Calculated properties

| crystal | case | functional | remark | result |
|---|---|---|---|---|
| HCHO adsorbed on Si(100)-(2×1), with one H on each dimer atom | coverage 0.85 per nm², intact | r²SCAN+rVV10 | at best metastable, as a reacted form is lower in r2SCAN+rVV10 | closest nonbonded contact between adsorbate O and surface Si 3.15 Å; largest-magnitude change in C-O bond length on adsorption (signed) 0.005 Å; largest-magnitude change in C-H bond length on adsorption (signed) -0.002 Å |
| hexafluoroacetylacetone (enol) adsorbed on amorphous SiO2 with 4.1 Si-CH3 per nm² | molecular adsorption, coverage 0.69 nm⁻² | r²SCAN+rVV10 | one small patch, and a learned potential made the glass; at best metastable, as a reacted form is lower in r2SCAN+rVV10 | closest nonbonded contact between adsorbate O and surface Si 3.23 Å; largest-magnitude change in C-F bond length on adsorption (signed) -0.015 Å |